First-principles data

1. NiAuIn$_{2}$ (P$\bar{3}$m1): HSE06 electronic density of states near the Fermi level (within about 0.2 eV) 0.329 states/eV per atom, ⟨v$_{F}$⟩ 11.17 10⁵ m/s
2. Sc5Fe (C2/m), (100) surface, 5.1 Å film: PET-OMat-S (machine-learned potential) surface formation energy 0.8 J m⁻²
3. (110)-oriented Ni$_{3}$Cu surface (P4/mmm), 8.7 Å film: HSE06 (remark: doubtful: the run may have ended in a false, metastable or unconverged electronic or spin state) electronic density of states near the Fermi level (within about 0.2 eV) 0.206 states/eV per atom, spin polarization near the Fermi level 8.29 %, largest local magnetic moment (spin contribution) 0.981 μB
4. (11$\bar{2}$0)-oriented CsInVCl$_{6}$ surface (P312), 13.0 Å film: TASK (remark: not the ground state) net magnetic moment μ 0.3 μB per atom